Computed values

Formula; Space group; Functional; Result
NaBi3O4I2; Cm; HSE06 hybrid DFT; theoretical band gap 2.72 eV
Zr2AsTe2; R-3m; r²SCAN+rVV10; "spin polarisation of the current, negative for the minority spin 0.0 %; root-mean-square Fermi velocity 6.30 10⁵ m/s; lowest plasma frequency of any direction 1.85 eV; resistivity times mean free path 24.1 10⁻¹⁶ Ω m²; resistivity times mean free path, along the best axis 17.6 10⁻¹⁶ Ω m²; resistivity times mean free path, along the worst axis 91.2 10⁻¹⁶ Ω m²"